Simulation summary

When the reaction Hf(NMe2)4 → C8H23HfN4* + H* (by C-H scission; Hf(NMe2)4 = tetrakis(dimethylamido)hafnium) at a full inhibitor layer of (dimethylamino)dimethyl(octyl)silane (bound by SiMe2(nOct)(NMe2) → SiC12H28N* + ½ H2; 1.9 per nm²), less one molecule per cell, on clean ruthenium (0001) surface (surface cell area 1.57 nm², p = 10 Pa) is calculated with transition-state theory on r2SCAN+rVV10 (remark: not checked against measurements; an unconfirmed saddle; assumes that the H is carried off; the inhibitors move aside, over an unknown barrier; the reference layer relaxed to a lower form; with estimated vibrations), the log10 of the net rate per site in s⁻¹ at 150 °C, ignoring competing reactions is 1.0, the log10 of the net rate per site in s⁻¹ at 250 °C, ignoring competing reactions is -0.4 and the log10 of the net rate per site in s⁻¹ at 350 °C, ignoring competing reactions is -1.4.